Calculated properties

When tetragonal La2Pd4AlSn3 in P-4m2, tetragonal is calculated with DFT-r2SCAN, the DOS at the Fermi level is 0.58 per eV per atom.

When tetragonal Au4Sn2BiSb in I4/mmm, tetragonal is calculated with DFT-r2SCAN, the ⟨V_Bader⟩(Au) is 25.2 Å3, the ⟨V_Bader⟩(Sn) is 21.2 Å3, the ⟨V_Bader⟩(Bi) is 23.7 Å3 and the ⟨V_Bader⟩(Sb) is 22.8 Å3.